First-principles data

* P-for-Si substitution at a Si dangling bond with three N back-bonds near the interface of Si3N4 on polar GaN surfaces, interface 2, GaN (000-1) (N face)/amorphous Si3N4, d = 5.1 Å into the Si3N4: HISS (remark: one site in one model; the same calculation in HSE06 missed its lab check) (0/-1) charge transition level above the VBM of GaN 3.69 eV